First-principles data

1. Ir3La10Os7Si10 (P21, No. 4): r²SCAN elastic shear modulus 33 GPa, Young's modulus (Y) 90 GPa
2. Ga2N2Ti3 (I4/mmm, No. 139): r²SCAN elastic shear modulus 92 GPa, Young's modulus (Y) 233 GPa